CoS₂O₇ (space group P1̄, triclinic) by PBEsol => total magnetic moment per atom 0.3 μB/atom
Cu2BiMnSe4 (space group I-42m) by MS-PBEl => total magnetic moment per atom 0.5 μB/atom